Simulation summary

The (110) surface of Cu9Fe9S16 [P-42m] (ending in half a plane of Cu2Fe2S4 over Cu2Fe2S4 and Cu3Fe3S4) was studied in r²SCAN, where its mean surface energy γ equals 0.72 J m-2 and its azimuthally averaged mean surface stress (tensile > 0) equals -0.3 N/m. a (110)-oriented Ruddlesden-Popper Ca$_{2}$MnO$_{4}$ surface [I4$_{1}$/acd] (top layer O, then Ca$_{4}$Mn$_{2}$O$_{6}$, from the bulk band edges) was studied in r²SCAN+U, where its valence band maximum below the vacuum level equals 5.4 eV.